[DFT (r2SCAN)] BP3N6 in C2: modulus of rigidity (G) = 109 GPa, E = 267 GPa
[DFT (r2SCAN)] ZnFe4TiSi2(112) surface in P4/mmm, no. 123: vacuum work function = 4.57 eV
[r2SCAN+rVV10] Ag3GaSnO5 in C2/m: formation energy from the elements = -1.15 eV per atom
[DFT (r2SCAN)] Th3SiPON in R3m, no. 160: ρ_calc = 8.55 g/cm³, decomposition energy (negative if stable) = 70 meV/atom, E_coh = 6.76 eV per atom, electronic density of states at the Fermi level N(EF) = 0.06 per eV per atom
[r2SCAN+U] VIrO3 in P-31m, no. 162 (remark: the magnetic order is undecided): highest magnetic moment on any atom = 0.84 μB, saturation magnetization = 0.12 T, magnitude of the spin polarisation of the Fermi-level density of states = 71 %
[r2SCAN+DMFT at 600 K with a fixed double counting] LuFeSi2 in Cmcm, double counting: fixed, bands: r2scan, kelvin: 600: magnetic-ion PDOS normalized to the total DOS at the poorer DMFT gap edge (0 when the gap is absent or determined by a wide band) = 0.00 %
[r2SCAN+rVV10] MgScPS in Pnma, no. 62: cell volume per atom = 18.6 A^3/atom
[DFT (r2SCAN)] HfNa2SiO5 in Pna21, no. 33, nonmagnetic calculation: formation energy from the elements = -2.94 eV per atom